Simulation summary

DFT-r2SCAN gives AgAlO2 (Pna21) a mean LO phonon frequency ωLO of 51 meV.
DFT-r2SCAN gives Y3CuSiS7 (P6_3) a mean LO phonon frequency ωLO of 34 meV.